Computed values

At the HSE06 on r²SCAN geometries level, an O atom (bonded to 2 In and 1 Zn; 3.59 Å from the defect) at an O vacancy holding one H (charge -1; as H on metal; the missing O was bonded to 3 In and 1 Zn; nearest metals In at 1.6 Å, In at 2.0 Å, Zn at 2.3 Å, In at 2.7 Å and In at 3.6 Å) in amorphous InZnO_x (In/Zn = 1/3) (remark: such values missed their lab check; a learned potential made the glass; it may ionize in a larger cell; metals trap two of the electrons, and in HSE06 such forms are almost never as stable as charge +1) shows a quadrupole coupling C_Q of ¹⁷O of 5.13 MHz.
According to HSE06 on r²SCAN geometries, an O atom (bonded to 3 In and 1 Zn; 2.89 Å from the defect) at an O vacancy with one H 3.7 Å away (charge -1; as H on metal; the missing O was bonded to 3 In; the metals nearest to the vacant site are In at 1.9 Å, In at 2.0 Å, In at 2.4 Å, In at 2.7 Å and Zn at 4.0 Å) in amorphous InZnO_x (In/Zn = 5/1) (remark: such values missed their lab check; a learned potential made the glass; the structure isn't a minimum in HSE06; it may ionize in a larger cell; metals trap two of the electrons, and in HSE06 such forms are almost never as stable as charge +1) has a quadrupole coupling C_Q of ¹⁷O of 1.21 MHz.
At the HSE06 on r²SCAN geometries level, an O atom (bonded to 4 In; 3.80 Å from the defect) at an O vacancy (charge 0; the missing O was bonded to 2 In and 1 Ga; nearest metals Ga at 1.6 Å, In at 1.9 Å, In at 2.6 Å, Ga at 3.1 Å and In at 3.6 Å) in amorphous InGaO_x (In/Ga = 2/1) (remark: such values missed their lab check; a learned potential made the glass) shows a quadrupole coupling C_Q of ¹⁷O of 4.07 MHz.
At the HSE06 on r²SCAN geometries level, an O atom (bonded to 2 Ga and 1 Zn; 3.18 Å from the defect) at an O vacancy (charge 0; the missing O was bonded to 1 Ga and 3 Zn; nearest metals Zn at 1.5 Å, Zn at 1.6 Å, Zn at 1.9 Å, Ga at 1.9 Å and Zn at 3.7 Å) in amorphous Ga-Zn oxide (Ga:Zn = 1:1) (remark: such values missed their lab check; a learned potential made the glass) shows a quadrupole coupling C_Q of ¹⁷O of 6.32 MHz.
According to DFT-r2SCAN, an O atom (neighbours Zn at 1.94 Å (which has 3 O), Ga at 1.94 Å (4 O), Ga at 1.97 Å (4 O), Zn at 2.37 Å (4 O); 2.0 Å from the defect) at an O vacancy (charge +2; the missing O was bonded to 2 Ga and 1 Zn; nearest metals Ga at 1.6 Å, Ga at 2.0 Å, Zn at 2.4 Å, Ga at 3.3 Å and Zn at 3.3 Å) in amorphous In-Ga-Zn oxide (In:Ga:Zn = 1:3:6) (remark: such values missed their lab check; a learned potential made the glass; includes a lasting rearrangement of the glass) has a quadrupole coupling C_Q of ¹⁷O of -4.46 MHz and a field-gradient asymmetry η of 0.88.
At the HSE06 on r²SCAN geometries level, an O atom (bonded to 2 Ga and 1 Zn; 3.64 Å from the defect) (the lower in coupling of 2 such) at interstitial H (charge -1; as H on metal; nearest metals Zn at 1.6 Å, Ga at 1.9 Å, Ga at 2.9 Å, Ga at 2.9 Å and Ga at 3.0 Å) in amorphous GaZnO_x (Ga/Zn = 2/1) (remark: such values missed their lab check; a learned potential made the glass; usually not the lowest form at this charge) shows a quadrupole coupling C_Q of ¹⁷O of 4.03 MHz.
At the DFT-r2SCAN level, an O atom (bonded to 3 Ga and 1 Zn; 2.91 Å from the defect) at interstitial H (charge -1; as H on metal; nearest metals Ga at 1.5 Å, Ga at 2.6 Å, Ga at 2.8 Å, Ga at 3.4 Å and Zn at 3.4 Å) in In-Ga-Zn oxide (amorphous, 1:2:1 metal atomic ratio) (remark: such values missed their lab check; a learned potential made the glass; usually not the lowest form at this charge; includes a lasting rearrangement of the glass) shows a quadrupole coupling C_Q of ¹⁷O of 3.01 MHz and a field-gradient asymmetry η of 0.38.
According to HSE06 on r²SCAN geometries, an O atom (bonded to 2 In and 1 Ga; 3.21 Å from the defect) at an O vacancy holding one H (charge +1; as H on metal; the missing O was bonded to 2 In and 2 Ga; nearest metals Ga at 1.9 Å, Ga at 2.2 Å, In at 2.4 Å, In at 2.4 Å and Zn at 3.5 Å) in In-Ga-Zn oxide (amorphous, 2:3:1 metal atomic ratio) (remark: such values missed their lab check; a learned potential made the glass) has a quadrupole coupling C_Q of ¹⁷O of 3.67 MHz.